DFT results

Within AM05, cubic MgRuPdIn (F-43m) is found to have a density of states within about 0.2 eV of the Fermi level of 0.425 states/eV per atom and a mean Fermi velocity of 5.462 10⁵ m/s.
Within r2SCAN, Y3Cu (P4/mmm) is found to have a density of states within about 0.2 eV of the Fermi level of 1.405 states/eV per atom, a mean Fermi velocity of 2.394 10⁵ m/s, a Drude plasma energy (mean over directions) of 3.442 eV, a Drude plasma energy (in the basal plane) of 3.924 eV, a Drude plasma energy (along c) of 2.175 eV and a resistivity times mean free path, ρλ (mean over directions) of 13.21 10⁻¹⁶ Ω m².
Within AM05+SOC, tetragonal HfTiZrPd (P4mm) is found to have a density of states within about 0.2 eV of the Fermi level of 0.948 states/eV per atom and a mean Fermi velocity of 2.922 10⁵ m/s.
Within optPBE-vdW, ScZnNiIn (F-43m) is found to have a density of states within about 0.2 eV of the Fermi level of 0.536 states/eV per atom, a mean Fermi velocity of 4.499 10⁵ m/s, a shear modulus (Hill average) of 33.74 GPa, a Young's modulus (Hill average) of 90.31 GPa, an elastic constant C11 of 113.2 GPa and an elastic constant C12 of 83.06 GPa.
LaNiSi2 (R-3m) was studied in r2SCAN, where its density of states within about 0.2 eV of the Fermi level equals 0.371 states/eV per atom, its mean Fermi velocity equals 5.559 10⁵ m/s, its Drude plasma energy (mean over directions) equals 4.275 eV, its Drude plasma energy (in the basal plane) equals 4.498 eV, its Drude plasma energy (along c) equals 3.791 eV and its resistivity times mean free path, ρλ (mean over directions) equals 16.06 10⁻¹⁶ Ω m².
Within rMS-RPBEl, orthorhombic CaLaPt4 (Immm) is found to have a density of states within about 0.2 eV of the Fermi level of 0.786 states/eV per atom.
tetragonal Ca3Sc2Os (P4/mmm) was studied in r2SCAN, where its density of states within about 0.2 eV of the Fermi level equals 0.804 states/eV per atom.
hexagonal Ti2RhPtGa2 (P-6m2) was studied in PBEsol, where its density of states within about 0.2 eV of the Fermi level equals 0.576 states/eV per atom.
Within PBEsol, tetragonal Ni2CuSn (I4/mmm) is found to have a density of states within about 0.2 eV of the Fermi level of 0.555 states/eV per atom and a mean Fermi velocity of 5.217 10⁵ m/s.
monoclinic SrAgIn (C2/m) was studied in HISS, where its density of states within about 0.2 eV of the Fermi level equals 0.409 states/eV per atom.
trigonal LiSrZnF6 (P312) (+1.5% equibiaxial strain in (0001), other strain components zero) was studied in rSCAN, where its density of states within about 0.2 eV of the Fermi level equals 1.064 states/eV per atom.
Within HSE12s, rhombohedral Ta2V3W (R-3m) is found to have a density of states within about 0.2 eV of the Fermi level of 0.268 states/eV per atom.
Within mBEEF, CoNi2 (I4/mmm) (+0.5% biaxial strain in the (001) plane) is found to have a density of states within about 0.2 eV of the Fermi level of 0.742 states/eV per atom, a mean Fermi velocity of 4.023 10⁵ m/s, a spin polarisation near the Fermi level of -59.34 %, a largest spin moment on one atom of 1.920 μB, an energy relative to the unstrained cell of 0.656 meV/atom and a mean in-plane stress, positive in tension of 1.632 GPa.
tetragonal Cu2Ag (P4/nmm) was studied in HSE06, where its density of states within about 0.2 eV of the Fermi level equals 0.253 states/eV per atom.
Within HSE06, tetragonal Ca2PtAu (P4/mmm) (remark: doubtful) is found to have a density of states within about 0.2 eV of the Fermi level of 0.331 states/eV per atom.
tetragonal ZrPdNiSi2 (I-4m2) was studied in HSE06, where its density of states within about 0.2 eV of the Fermi level equals 0.390 states/eV per atom, its shear modulus (Hill average) equals 73.32 GPa, its Young's modulus (Hill average) equals 193.4 GPa, its elastic constant C11 equals 239.7 GPa, its elastic constant C12 equals 124.2 GPa and its elastic constant C13 equals 149.9 GPa.
Within HSE06, monoclinic SmGaSe2 (Pm) is found to have a density of states within about 0.2 eV of the Fermi level of 0.440 states/eV per atom, a spin polarisation near the Fermi level of 73.23 % and a largest spin moment on one atom of 5.271 μB.
Within r2SCAN+SOC, trigonal Ge2NiH6 (P-3m1) is found to have a density of states within about 0.2 eV of the Fermi level of 0.241 states/eV per atom.
Cr3Si-type Nb3Si (+3% equibiaxial strain in (001), other strain components zero) was studied in PBEsol, where its density of states within about 0.2 eV of the Fermi level equals 1.369 states/eV per atom, its energy relative to the unstrained cell equals 38.16 meV/atom and its mean in-plane stress, positive in tension equals 11.61 GPa.
Within PBEsol, tetragonal AgCuIn (I4mm) is found to have a density of states within about 0.2 eV of the Fermi level of 0.251 states/eV per atom and a mean Fermi velocity of 11.78 10⁵ m/s.
tetragonal Hf2RhAu (P4/mmm) was studied in r2SCAN+SOC, where its density of states within about 0.2 eV of the Fermi level equals 0.797 states/eV per atom and its mean Fermi velocity equals 4.701 10⁵ m/s.
Within PBEsol, tetragonal SrNiSn3 (I4mm) is found to have a density of states within about 0.2 eV of the Fermi level of 0.339 states/eV per atom, a Drude plasma energy (mean over directions) of 4.293 eV, a Drude plasma energy (in the basal plane) of 4.538 eV, a Drude plasma energy (along c) of 3.756 eV, a resistivity times mean free path, ρλ (mean over directions) of 19.14 10⁻¹⁶ Ω m² and a resistivity times mean free path, ρλ (in the basal plane) of 17.57 10⁻¹⁶ Ω m².
C15 TaV2 (Fd-3m) (biaxially strained by +1.6% in the (111) plane) was studied in r2SCAN+D3(BJ)-ATM, where its density of states within about 0.2 eV of the Fermi level equals 1.410 states/eV per atom, its energy relative to the unstrained cell equals 3.089 meV/atom and its mean in-plane stress, positive in tension equals 2.919 GPa.
Within LDA, CoMo3 (Immm) (+1% uniaxial strain along [001], other dimensions held) is found to have a density of states within about 0.2 eV of the Fermi level of 1.250 states/eV per atom, a mean Fermi velocity of 2.971 10⁵ m/s, a spin polarisation near the Fermi level of -19.71 % and a largest spin moment on one atom of 0.967 μB.
rhombohedral In4NAs2Bi (R3m) was studied in r2SCAN, where its density of states within about 0.2 eV of the Fermi level equals 0.142 states/eV per atom.
Within r2SCAN, orthorhombic Mo3C (Immm) is found to have a density of states within about 0.2 eV of the Fermi level of 0.680 states/eV per atom, a mean Fermi velocity of 4.558 10⁵ m/s, a Drude plasma energy (mean over directions) of 5.900 eV and a resistivity times mean free path, ρλ (mean over directions) of 7.715 10⁻¹⁶ Ω m².
trigonal Ni2CuAl3 (P-3m1) (same cell size and shape as Pd2CuAl3) was studied in HSE06, where its density of states within about 0.2 eV of the Fermi level equals 0.215 states/eV per atom.
Within HISS, VN2S6 (R3) is found to have a density of states within about 0.2 eV of the Fermi level of 0.329 states/eV per atom.
Within PBEsol, monoclinic Hf5S (C2/m) is found to have a density of states within about 0.2 eV of the Fermi level of 1.025 states/eV per atom.
Within HSE12s, In2AlNSb2 (P3m1) (at 6 GPa) is found to have a density of states within about 0.2 eV of the Fermi level of 0.102 states/eV per atom.
hexagonal AlNiP (P-6m2) (same cell size and shape as MgNiP) was studied in GAM, where its density of states within about 0.2 eV of the Fermi level equals 0.429 states/eV per atom, its mean Fermi velocity equals 7.382 10⁵ m/s and its largest spin moment on one atom equals 0.000 μB.
cubic Mn2FeIn (F-43m) was studied in rev-vdW-DF2+SOC (remark: not the ground state), where its density of states within about 0.2 eV of the Fermi level equals 1.014 states/eV per atom, its largest spin moment on one atom equals 2.898 μB and its largest orbital moment on one atom, in size equals 0.061 μB.